crystal; symmetry; case; measured; method; remark; result
NaCrSe₂; #166; (11-20) surface plane, 7.4 Å thick; -; PBEsol+U; -; electron affinity 4.32 eV
Li2HCl; R-3m; (10-10) surface, 6.7 Å film; -; revPBE+D3(BJ); doubtful: it includes the strain energy of another functional's geometry; surface energy 0.68 J/m²
Ga2BiSe4; P4/nnc; neutral Bi vacancy, 28-atom cell; -; DFT (r2SCAN); -; "computed widest gap near the Fermi level 1.427 eV; computed gap between filled and empty levels 0.029 eV"
InGa3Te2Se2; P3m1; Ge substituting for Ga (next to 1 Ga and 3 Se), 1 in 12; -; PBE+D3; doubtful: the moment doesn't fit the electron count, so bands are partly filled on this k-mesh; "net spin moment of the cell 0.728 μB; largest spin moment on one atom 0.143 μB"
ordered Zn₀.₅Hg₀.₅Te; #160; (11-20) surface plane, 6.8 Å thick; -; PBEsol+D3(BJ); doubtful: it includes the strain energy of another functional's geometry; surface energy 0.51 J/m²
TaNbO5; P21/m; (010) surface, 3.9 Å film; -; DFT-PBE; -; electron affinity 4.02 eV
sphalerite-type cadmium telluride; -; neutral Te-on-Cd antisite (Te_Cd), 32-atom host supercell; -; DFT-PBEsol; -; "mean outward shift of the defect site's first shell of neighbours 0.170 Å; largest shift of a host atom 0.289 Å"
strontium chloride; #189; -; SrCl2 (Fm-3m): formation enthalpy -828.4 kJ/mol (298 K); DFT-PBEsol; -; formation energy -2.56 eV per atom
fluorite cadmium(II) fluoride; -; (111) surface plane, 15.8 Å thick; -; DFT (r2SCAN); -; surface energy 0.48 J/m²
InGa3P4; Cm; (010) surface, 9.8 Å film; -; DFT-PBEsol; -; surface energy 0.80 J/m²
Mg2Ag; -; (001) film, about 10 Å thick; -; DFT (r2SCAN); -; density of states within about 0.2 eV of the Fermi level 0.296 states/eV per atom
elpasolite Rb₂NaYF₆; #225; Zr-for-Y substitution (Zr_Y), substitution level 1/4; -; DFT-PBE; -; substitution energy 3.06 eV
4H-tin(IV) sulfide; -; two-dimensional crystal, thickness 1 layer; SnS2 (P-3m1): electron affinity 4.16 eV (single crystal, 300 K, slight surface contamination, possible band bending, XPS and IPES); DFT (LDA); -; electron affinity 5.44 eV
MgH₂MoO₅; #2; neutral O-site vacancy (V_O) (site 3 of 5), 36-atom host supercell; -; DFT-PBEsol; -; "computed widest gap near the Fermi level 2.749 eV; computed gap between filled and empty levels 1.066 eV"
TaW2Mo2N5; P3m1; neutral W vacancy (site 1 of 2), 40-atom cell, from the pure elements; -; AM05; doubtful: it includes the strain energy of another functional's geometry; formation energy -0.90 eV
2H delafossite copper indium oxide; -; (11-20) surface plane, 8.4 Å thick; -; r²SCAN+rVV10; -; electron affinity 4.05 eV